First-principles data

r2SCAN meta-GGA gives a Cd-on-Li substitution (CdLi) in Bi1 Li1 Sr1 (P4/nmm, #129) (1 in every 8 substituted) a cell length a of 4.839 Å, a c-axis length of 7.643 Å, an average distance from the dopant site to its 4 nearest neighbors of 3.054 Å and an atomic volume change ΔΩ/Ω_0 of 1.381 %.